Compound & Space group & Functional & Remark & Result \\
\hline
In2AuCa & Cmcm, #63 & r2SCAN & - & highest lattice vibrational frequency 184 cm-1; ⟨ωph⟩ 109 cm-1; ΘD from the first moment of the phonon DOS 209 K; largest gap in the phonon spectrum 0 cm-1; zero-point vibrational energy (ZPVE) 20.3 meV/atom; isochoric specific heat capacity (298 K) 0.208 kJ/(kg K) \\
PtAgBa2O6 & I4/m, #87 & r2SCAN & may be too low, without LO-TO splitting & highest lattice vibrational frequency 587 cm-1 \\
NbBr5 & P-1, #2 & r²SCAN+rVV10 & - & highest lattice vibrational frequency 316 cm-1; highest zone-center longitudinal optical phonon frequency 315 cm-1; ⟨ωph⟩ 125 cm-1; ΘD from the first moment of the phonon DOS 240 K; largest gap in the phonon spectrum 50 cm-1; zero-point vibrational energy (ZPVE) 23.3 meV/atom \\
AgTeO5N & Pbcn, #60 & r2SCAN & - & highest lattice vibrational frequency 1413 cm-1; ⟨ωph⟩ 424 cm-1; ΘD from the first moment of the phonon DOS 814 K; largest gap in the phonon spectrum 259 cm-1; zero-point vibrational energy (ZPVE) 78.9 meV/atom; isochoric specific heat capacity (298 K) 0.430 kJ/(kg K) \\